First-principles data

C_ad on Rh(100) by rev-vdW-DF2 -> shortest adsorbate-to-substrate C–Rh bond distance 1.99 Å